{"compound": "BiSbSTe2", "system": "isolated sheet", "method": "PBEsol", "remark": "doubtful", "E_vac − E_CBM [eV]": 4.1}